DFT results

## Al<sub>2</sub>As<sub>3</sub>GaIn<sub>2</sub>P<sub>2</sub> (#6)
PBE+D2 results
remark: doubtful: it includes the strain energy of another functional's geometry
energy of mixing ΔE<sub>mix</sub> (reference states: Ga<sub>3</sub>Al<sub>2</sub>P<sub>2</sub>As<sub>3</sub> and In<sub>3</sub>Al<sub>2</sub>P<sub>2</sub>As<sub>3</sub>, both in space group Cm): -1.162 meV per atom

## Al<sub>4</sub>As<sub>6</sub>GaIn<sub>5</sub>P<sub>4</sub> (#6)
WC results
remark: doubtful: it includes the strain energy of another functional's geometry
energy of mixing ΔE<sub>mix</sub> (reference states: Ga<sub>3</sub>Al<sub>2</sub>P<sub>2</sub>As<sub>3</sub> and In<sub>3</sub>Al<sub>2</sub>P<sub>2</sub>As<sub>3</sub>, both in space group Cm): -1.430 meV per atom